Computed values

BiNi2MoO4NF2(20-1) surface (Cm) by r2SCAN+rVV10 -> specific surface energy 0.87 J m⁻²
FeNi4(231) surface (I4/m) by r²SCAN -> specific surface energy 2.40 J m⁻²
SnNb2O7 (Cm) by r2SCAN+rVV10 -> ΔE_f -2.56 eV per atom
Ag4Se (P4/nmm) by r2SCAN+rVV10 -> ρ_calc 9.21 g/cm3, formation energy with respect to competing phases 16 meV per atom, cohesive energy (E_coh) 3.13 eV per atom, electronic DOS g(E_F) 0.14 per eV per atom
Gd2CrNiSi4(101) surface (Pmmn) by r²SCAN -> WF 3.13 eV
Ag2Fe2ZrO5 (P1) by r2SCAN+U -> net spin moment 0.00 μB per atom
CsAgI2 (Cmcm) by HSE -> computed minimum direct energy gap 3.57 eV
Y3GeTaCl5 (Pm) by r2SCAN+rVV10 -> computed band gap 0.00 eV
HfMoO5 (P21/c) by r2SCAN+rVV10 -> volume per atom 12.1 Å3/atom
BeZnP2 (Cmcm) by r²SCAN -> ΔE_f -0.27 eV per atom
CuPtSe2 (P21/m) by r2SCAN+rVV10 -> ρ_calc 9.21 g/cm3, formation energy with respect to competing phases 42 meV per atom, cohesive energy (E_coh) 4.21 eV per atom, electronic DOS g(E_F) 0.18 per eV per atom
ScMoO2 (P-1) by r²SCAN -> largest local moment 1.28 μ_B, magnetization 0.00 T, absolute value of the spin polarization at E_F 0.00 %